Simulation summary

LDA+U gives a neutral F vacancy in CoS2O6F2 (cobalt(II) fluorosulfate) [P-3, no. 147] (33-atom cell) a net spin moment of the cell of 10 μB and a largest spin moment on one atom of 2.740 μB.